First-principles data

PtCs2Cl6 (#225) by PBE -> orientationally averaged electronic relative permittivity ε_r,∞ 2.933, orientationally averaged refractive index in the long-wavelength limit 1.713, linear birefringence (e-ray index minus o-ray index) 0.000; vs experiment: refractive index = 1.757 (cubic I1_1, at 589 nm)
Mg6SeS2Te3 (P-62m) by PBE (remark: doubtful) -> orientationally averaged electronic relative permittivity ε_r,∞ 7.430, orientationally averaged refractive index in the long-wavelength limit 2.726
SrMgSe2 (P4/mmm) by PBEsol (remark: doubtful) -> orientationally averaged electronic relative permittivity ε_r,∞ 6.810, orientationally averaged refractive index in the long-wavelength limit 2.610
CsRb3Cl4 (Pm-3m) by PBEsol -> orientationally averaged electronic relative permittivity ε_r,∞ 2.420, orientationally averaged refractive index in the long-wavelength limit 1.556, linear birefringence (e-ray index minus o-ray index) 0.000
AlScInYN4 (#8) by r2SCAN -> orientationally averaged electronic relative permittivity ε_r,∞ 5.930, orientationally averaged refractive index in the long-wavelength limit 2.435
minrecordite (ZnCaC2O6) by r2SCAN -> orientationally averaged electronic relative permittivity ε_r,∞ 2.905, orientationally averaged refractive index in the long-wavelength limit 1.704, linear birefringence (e-ray index minus o-ray index) -0.200; vs experiment: refractive index = 1.55 (minrecordite, at 589 nm, along c)
CsCl (#221) by PBE -> orientationally averaged electronic relative permittivity ε_r,∞ 2.740, orientationally averaged refractive index in the long-wavelength limit 1.655, linear birefringence (e-ray index minus o-ray index) 0.000; vs experiment: electronic permittivity = 2.6 (CsCl type, infrared reflectivity oscillator fit), refractive index = 1.64 (at 589.3 nm)
ScIn3O6 (R3) by PBEsol -> orientationally averaged electronic relative permittivity ε_r,∞ 4.832
HfTi2SiO8 (Pm) by PBEsol -> orientationally averaged electronic relative permittivity ε_r,∞ 5.961, orientationally averaged refractive index in the long-wavelength limit 2.442
BiOI (#62) by r2SCAN -> orientationally averaged electronic relative permittivity ε_r,∞ 6.673, orientationally averaged refractive index in the long-wavelength limit 2.583
vacancy-ordered double perovskite Rb2TeBr6 (Fm-3m) by PBE -> orientationally averaged electronic relative permittivity ε_r,∞ 3.740, orientationally averaged refractive index in the long-wavelength limit 1.934, linear birefringence (e-ray index minus o-ray index) 0.000
Ba2SnO4 (Pbam) by PBE -> orientationally averaged electronic relative permittivity ε_r,∞ 4.359, orientationally averaged refractive index in the long-wavelength limit 2.088
K2B2ZrO6 (#166) by PBE -> orientationally averaged electronic relative permittivity ε_r,∞ 3.173, orientationally averaged refractive index in the long-wavelength limit 1.781, linear birefringence (e-ray index minus o-ray index) -0.205
Ti2ZrHfO8 (#38) by PBEsol -> orientationally averaged electronic relative permittivity ε_r,∞ 6.849, orientationally averaged refractive index in the long-wavelength limit 2.617
Bi2LiNaO6 (#155) by PBEsol (remark: doubtful) -> orientationally averaged electronic relative permittivity ε_r,∞ 7.101, orientationally averaged refractive index in the long-wavelength limit 2.665
Sr4Se3S (Pm-3m) by LDA -> orientationally averaged electronic relative permittivity ε_r,∞ 5.429, orientationally averaged refractive index in the long-wavelength limit 2.330, linear birefringence (e-ray index minus o-ray index) 0.000
SnTiPbBaO6 (#44) by PBE -> orientationally averaged electronic relative permittivity ε_r,∞ 5.128, orientationally averaged refractive index in the long-wavelength limit 2.265
ZnCdGeSiO6 (R3) by PBEsol -> orientationally averaged electronic relative permittivity ε_r,∞ 4.261, orientationally averaged refractive index in the long-wavelength limit 2.064, linear birefringence (e-ray index minus o-ray index) 0.010
MgCaH4 (#11) by PBE+D4 -> orientationally averaged electronic relative permittivity ε_r,∞ 4.558, orientationally averaged refractive index in the long-wavelength limit 2.135
SnGe5N8 (Pm) by PBEsol -> orientationally averaged electronic relative permittivity ε_r,∞ 5.502, orientationally averaged refractive index in the long-wavelength limit 2.346
SnHfGe2O8 (#21) by PBE -> orientationally averaged electronic relative permittivity ε_r,∞ 4.230, orientationally averaged refractive index in the long-wavelength limit 2.057
RbO3Br (#160) by r2SCAN -> orientationally averaged electronic relative permittivity ε_r,∞ 2.736, orientationally averaged refractive index in the long-wavelength limit 1.654, linear birefringence (e-ray index minus o-ray index) -0.133
natrite (Na2CO3) by PBEsol -> orientationally averaged electronic relative permittivity ε_r,∞ 2.376, orientationally averaged refractive index in the long-wavelength limit 1.542; vs experiment: refractive index = 1.535 (powder)
GaAgSeS (#24) by PBEsol (remark: doubtful) -> orientationally averaged electronic relative permittivity ε_r,∞ 8.738, orientationally averaged refractive index in the long-wavelength limit 2.956
ordered Sc0.5In0.5N (#156) by r2SCAN -> orientationally averaged electronic relative permittivity ε_r,∞ 6.294
SnZn4SiO8 (#216) by r2SCAN+D3(BJ)-ATM -> orientationally averaged electronic relative permittivity ε_r,∞ 4.077, orientationally averaged refractive index in the long-wavelength limit 2.019, linear birefringence (e-ray index minus o-ray index) 0.000
MgNa2SeS (#24) by PBEsol -> orientationally averaged electronic relative permittivity ε_r,∞ 3.736, orientationally averaged refractive index in the long-wavelength limit 1.933
TiHfCd2O6 (#146) by PBEsol -> orientationally averaged electronic relative permittivity ε_r,∞ 5.869, orientationally averaged refractive index in the long-wavelength limit 2.423, linear birefringence (e-ray index minus o-ray index) -0.081
AlSb (#216) by PBEsol (remark: doubtful) -> orientationally averaged electronic relative permittivity ε_r,∞ 11.99; vs experiment: electronic permittivity = 10.24 (cubic)
ScGaN2 (C2/m) by PBE -> orientationally averaged electronic relative permittivity ε_r,∞ 9.786, orientationally averaged refractive index in the long-wavelength limit 3.128
BaCl2 (#62) by r2SCAN -> orientationally averaged electronic relative permittivity ε_r,∞ 3.057, orientationally averaged refractive index in the long-wavelength limit 1.748; vs experiment: refractive index = 1.736 (α)
Cs2TeBrCl5 (#107) by PBEsol -> orientationally averaged electronic relative permittivity ε_r,∞ 3.521, orientationally averaged refractive index in the long-wavelength limit 1.876, linear birefringence (e-ray index minus o-ray index) 0.047